## BaAu4As3 (P4/mmm)
r2SCAN results
field gradient Vzz (Au): -6.07 ×10²¹ V/m²
field gradient's asymmetry (Au): 0.58

## Ba6NiPt2 (C2/m)
r²SCAN+rVV10 results
field gradient Vzz (Pt): -3.19 ×10²¹ V/m²
field gradient's asymmetry (Pt): 0.11

## RbRhIrSb2 (I-4m2)
r²SCAN+rVV10 results
field gradient Vzz (Ir): 10.6 ×10²¹ V/m²
field gradient's asymmetry (Ir): 0.00
quadrupole coupling size (Ir): 209 MHz
highest NQR line (Ir): 105 MHz

## Y2NiIrAl (Imm2)
r2SCAN results
field gradient Vzz (Ir): -28.6 ×10²¹ V/m²
field gradient's asymmetry (Ir): 0.88
quadrupole coupling size (Ir): 564 MHz
highest NQR line (Ir): 316 MHz

## AuSn3As2 (Immm)
r2SCAN results
field gradient Vzz (Au): -5.71 ×10²¹ V/m²
field gradient's asymmetry (Au): 0.64
quadrupole coupling size (Au): 75.6 MHz
highest NQR line (Au): 40.3 MHz

## Pd6PtSi (R-3)
r2SCAN results
field gradient Vzz (Pt): -0.82 ×10²¹ V/m²
field gradient's asymmetry (Pt): 0.00

## Mg3Ir2Ga (Fd-3m)
r2SCAN results
field gradient Vzz (Ir): -16.7 ×10²¹ V/m²
field gradient's asymmetry (Ir): 0.00

## Ti2IrCu (Cmcm)
r2SCAN results
field gradient Vzz (Ir): -4.80 ×10²¹ V/m²
field gradient's asymmetry (Ir): 0.15

## Pt2NiAl (P4/mmm)
r2SCAN results
field gradient Vzz (Pt): -15.8 ×10²¹ V/m²
field gradient's asymmetry (Pt): 0.61

## LaIrSn2 (Immm)
r2SCAN results
field gradient Vzz (Ir): 14.5 ×10²¹ V/m²
field gradient's asymmetry (Ir): 0.97
quadrupole coupling size (Ir): 286 MHz
highest NQR line (Ir): 164 MHz

## BaAgAuGeSe4 (C2)
r²SCAN+rVV10 results
field gradient Vzz (Au): -35.8 ×10²¹ V/m²
field gradient's asymmetry (Au): 0.15
quadrupole coupling size (Au): 473 MHz
highest NQR line (Au): 238 MHz

## CaAuCd (Pnma)
r2SCAN results
field gradient Vzz (Au): 19.5 ×10²¹ V/m²
field gradient's asymmetry (Au): 0.95

## Ba5RhAu (C2/c)
r2SCAN results
field gradient Vzz (Au): -29.6 ×10²¹ V/m²
field gradient's asymmetry (Au): 0.24
quadrupole coupling size (Au): 391 MHz
highest NQR line (Au): 197 MHz

## HgCrPuO6 (C2/c)
r²SCAN+U results
field gradient Vzz (Hg): -52.0 ×10²¹ V/m²
field gradient's asymmetry (Hg): 0.28
quadrupole coupling size (Hg): 487 MHz
highest NQR line (Hg): 247 MHz

## Hf4Ni3Ir (Pmm2)
r2SCAN results
field gradient Vzz (Ir): 26.2 ×10²¹ V/m²
field gradient's asymmetry (Ir): 0.30
quadrupole coupling size (Ir): 517 MHz
highest NQR line (Ir): 262 MHz

## ScCuAu (I4mm)
r2SCAN results
field gradient Vzz (Au): -17.9 ×10²¹ V/m²

## Rb2KIrF6 (C2/m)
r2SCAN results
field gradient Vzz (Ir): 0.64 ×10²¹ V/m²
field gradient's asymmetry (Ir): 0.38
quadrupole coupling size (Ir): 12.7 MHz
highest NQR line (Ir): 6.48 MHz

## MgPtAuIn (P4mm)
r2SCAN results
field gradient Vzz (Au): -9.84 ×10²¹ V/m²
field gradient's asymmetry (Au): 0.00
quadrupole coupling size (Au): 130 MHz
highest NQR line (Au): 65.1 MHz

## La2IrAu (P21/m)
r2SCAN results
field gradient Vzz (Ir): -27.3 ×10²¹ V/m²
field gradient's asymmetry (Ir): 0.03
quadrupole coupling size (Ir): 539 MHz
highest NQR line (Ir): 269 MHz
field gradient Vzz (Au): 23.8 ×10²¹ V/m²
field gradient's asymmetry (Au): 0.79

## Rb3KAu2Bi2 (Pm)
r²SCAN+rVV10 results
field gradient Vzz (Au): -44.3 ×10²¹ V/m²
field gradient's asymmetry (Au): 0.08

## HfRhIrCu (Pmmm)
r2SCAN results
field gradient Vzz (Ir): -12.8 ×10²¹ V/m²
field gradient's asymmetry (Ir): 0.73
quadrupole coupling size (Ir): 253 MHz
highest NQR line (Ir): 137 MHz

## HfZrPdAu (P4mm)
r2SCAN results
field gradient Vzz (Au): -19.1 ×10²¹ V/m²
field gradient's asymmetry (Au): 0.00
quadrupole coupling size (Au): 253 MHz
highest NQR line (Au): 127 MHz

## La5Pd5Au2 (C2/m)
r2SCAN results
field gradient Vzz (Au): 31.6 ×10²¹ V/m²
field gradient's asymmetry (Au): 0.62
quadrupole coupling size (Au): 417 MHz
highest NQR line (Au): 222 MHz

## Hf2Pt9Ge (P4/mmm)
r2SCAN results
field gradient Vzz (Hf): 0.19 ×10²¹ V/m²
quadrupole coupling size (Hf): 15.9 MHz
highest NQR line (Hf): 3.40 MHz

## Ba8PtGa2 (C2/m)
r²SCAN+rVV10 results
field gradient Vzz (Pt): -8.40 ×10²¹ V/m²
field gradient's asymmetry (Pt): 0.31
field gradient Vzz (Ga): 2.30 ×10²¹ V/m²
field gradient's asymmetry (Ga): 0.45
quadrupole coupling size (Ga): 9.51 MHz
highest NQR line (Ga): 4.91 MHz

## Ba2PtIn (Amm2)
r2SCAN results
field gradient Vzz (Pt): -14.4 ×10²¹ V/m²
field gradient's asymmetry (Pt): 0.08

## CdAu2Br8 (C2/c)
r²SCAN+rVV10 results
field gradient Vzz (Au): 2.12 ×10²¹ V/m²
field gradient's asymmetry (Au): 0.56
quadrupole coupling size (Au): 28.1 MHz
highest NQR line (Au): 14.8 MHz

## ZrTaMn2Ir2Al2 (P-4m2)
r2SCAN results
field gradient Vzz (Ir): -1.31 ×10²¹ V/m²
field gradient's asymmetry (Ir): 0.29
quadrupole coupling size (Ir): 25.8 MHz
highest NQR line (Ir): 13.1 MHz

## BaPt2Cu3 (P6/mmm)
r2SCAN results
field gradient Vzz (Pt): -19.5 ×10²¹ V/m²
field gradient's asymmetry (Pt): 0.00

## Sc3Au2Zn7 (R-3m)
r2SCAN results
field gradient Vzz (Au): -5.41 ×10²¹ V/m²
field gradient's asymmetry (Au): 0.00
quadrupole coupling size (Au): 71.6 MHz
highest NQR line (Au): 35.8 MHz

## NiPt2Cu (R-3m)
r2SCAN results
field gradient Vzz (Pt): 5.30 ×10²¹ V/m²
field gradient's asymmetry (Pt): 0.00

## Ir2PtZn8 (Cmmm)
r2SCAN results
field gradient Vzz (Ir): -6.88 ×10²¹ V/m²
field gradient's asymmetry (Ir): 0.92
quadrupole coupling size (Ir): 136 MHz
highest NQR line (Ir): 76.9 MHz
field gradient Vzz (Pt): -15.0 ×10²¹ V/m²
field gradient's asymmetry (Pt): 0.36